r²SCAN+D3(BJ) gives Ge substituting for O (site 3 of 8) in Cu2Nb8O21 (C2/m) (1 in 21) a substitution energy of 8.29 eV.
optB86b-vdW predicts that Bi substituting for Ge in GeSi11 (C222) (1 in 4) (remark: doubtful: it includes the strain energy of another functional's geometry) has a substitution energy of 1.59 eV.
GGA-PBEsol gives a Zn-for-Cu substitution in VAu6Cu intermetallic (Pmmm) (sublattice concentration 1/4) a substitution energy of -0.48 eV.
HSE gives a Ga-for-Sn substitution in silver bismuth tin sulfide AgBiSnS4 (Imma) (sublattice concentration 1/4) (remark: doubtful: it includes the strain energy of another functional's geometry) a substitution energy of 0.50 eV.
GGA-PBEsol gives Cl substituting for S in CdHg2SSe2 (Cm) (1 in 6) a substitution energy of -0.12 eV.
mBEEF predicts that Se substituting for N in Ga4NP2As (Pm) (1 in 4) (remark: doubtful: it includes the strain energy of another functional's geometry) has a substitution energy of -0.70 eV.
r²SCAN+rVV10 gives a Ca-for-Ag substitution in orthorhombic AlAgO2 (sublattice concentration 1/8) (remark: doubtful: it includes the strain energy of another functional's geometry) a substitution energy of -4.70 eV.
optPBE-vdW gives Sb substituting for Si (next to 8 Mo and 2 P) in Mo10Si5P (I422) (1 in 15) (remark: doubtful: it includes the strain energy of another functional's geometry) a substitution energy of 3.24 eV.
GGA-PBEsol predicts that an Ag-for-Au substitution in purple gold (Al2Au) (sublattice concentration 1/8) has a substitution energy of 1.30 eV.
DFT-LDA predicts that a Si-for-As substitution in In6P4AsSb (P3m1) (sublattice concentration 1/4) (remark: doubtful: it includes the strain energy of another functional's geometry) has a substitution energy of 1.02 eV.
r²SCAN predicts that a Cd-for-In substitution (site 2 of 2) in SrLa5In4 intermetallic (P4/mmm) (sublattice concentration 1/16) has a substitution energy of 0.45 eV.
HSE gives a Sc-for-Hf substitution in HfPd6Al intermetallic (P4/mmm) (sublattice concentration 1/4) a substitution energy of 0.28 eV.
r²SCAN gives a Sc-for-Cr substitution in GaCr2C MAX phase (sublattice concentration 1/16) (remark: doubtful: the cells may be in different spin or electronic states, so their differences needn't come from the stated change) a substitution energy of -3.20 eV.
GGA-PBEsol gives a Si-for-Ge substitution in calcium silver germanide Ca4Ag3Ge (R-3m) (sublattice concentration 1/4) a substitution energy of 0.48 eV.
PET-OMat-S (machine-learned potential) gives an In-for-Zn substitution in SnZnCu2Se3Te (Cm) (sublattice concentration 1/4) a substitution energy of 0.45 eV.
HSE gives Ga substituting for Ge in ZnGeO3 (Pnma) (1 in 8) (remark: doubtful: it includes the strain energy of another functional's geometry) a substitution energy of 2.12 eV.
vdW-DF-cx gives Cu substituting for Si in La2Ni2GeSi (P4mm) (1 in 4) (remark: doubtful: it includes the strain energy of another functional's geometry) a substitution energy of 1.67 eV.
GGA-PBEsol gives a Sn-for-In substitution (site 1 of 2) in indium aluminum arsenide In2AlAs3 (P6_3mc) (sublattice concentration 1/16) (remark: doubtful) a substitution energy of 0.66 eV.
HSE gives a vanadium-for-Zr substitution in barium zirconium oxide BaZrO3 (I4/mcm) (sublattice concentration 1/8) a substitution energy of 3.13 eV.
GGA-PBEsol predicts that a W-for-Nb substitution in hafnium niobium molybdenum nitride Hf3NbMo2N6 (R3) (sublattice concentration 1/4) has a substitution energy of 1.40 eV.
HSE06+D3(BJ) gives a Bi-for-Se substitution (site 1 of 4) in HfSeTe (P3m1) (sublattice concentration 1/16) a substitution energy of 2.95 eV.
PET-MAD-S 1.6 (machine-learned potential) gives Pt substituting for Ge in MgGeP2 (I-42d) (1 in 8) a substitution energy of 0.96 eV.
optB88-vdW gives an In-for-Zn substitution (site 2 of 8) in ordered ZnS0.375Se0.5Te0.125 (P3m1) (sublattice concentration 1/24) (remark: doubtful: it includes the strain energy of another functional's geometry) a substitution energy of 1.57 eV.
r²SCAN gives a Se-for-O substitution (site 3 of 5) in gadolinium tantalum oxide Gd3TaO7 (C222_1) (sublattice concentration 1/28) a substitution energy of 5.21 eV.
N12 gives Os substituting for Fe in Ta3W2Fe (P4/mmm) (1 in 4) (remark: doubtful: it includes the strain energy of another functional's geometry) a substitution energy of -0.70 eV.
rMS-RPBEl predicts that a F-for-O substitution in calcium rhodium oxide CaRh3O4 (Pm-3n) (sublattice concentration 1/16) (remark: doubtful: it includes the strain energy of another functional's geometry) has a substitution energy of -0.12 eV.
r²SCAN predicts that a Cr-for-As substitution in Cu3AsSe4 (I-42m) (sublattice concentration 1/4) has a substitution energy of -1.11 eV.
r²SCAN+D3(BJ)-ATM predicts that a Mo-for-Sb substitution in KB2SbO6 (R-3) (sublattice concentration 1/4) has a substitution energy of -0.96 eV.
GGA-PBEsol predicts that a Pd-for-Ir substitution (14-fold site) in Zr3Ir4 intermetallic (R-3) (sublattice concentration 1/16) has a substitution energy of -0.35 eV.
r²SCAN gives a Mg-for-In substitution (site 5 of 7) in In7P6Sb (Cm) (sublattice concentration 1/21) a substitution energy of -0.34 eV.
PET-OMat-S (machine-learned potential) predicts that a Sn-for-Ge substitution in hafnium platinum germanide HfPtGe (Pnma) (sublattice concentration 1/8) has a substitution energy of 1.05 eV.
DFT-LDA predicts that a Ge-for-Bi substitution in rubidium lanthanum bismuth selenide Rb2LaBiSe4 (P2/m) (sublattice concentration 1/4) (remark: doubtful: it includes the strain energy of another functional's geometry) has a substitution energy of 1.42 eV.